With r²SCAN, we obtain for an In atom (bonded to 5 O; 2.77 Å from the defect) at interstitial H (charge +1; as a hydroxyl; nearest metals Ga at 2.4 Å, Ga at 2.6 Å, In at 2.7 Å, In at 2.8 Å and In at 2.8 Å) in non-crystalline InGaZnO₄ (remark: not checked against measurements; a learned potential made the glass; without the cell's charged background, about 0.2 eV higher per unit of positive charge; with the core hole its sign may differ) an initial-state contribution to the In 1s binding energy shift from the average over In atoms in the defect-free film of 0.81 eV and an In 1s BE shift (initial state only, same atom, defective minus pristine) of 0.38 eV.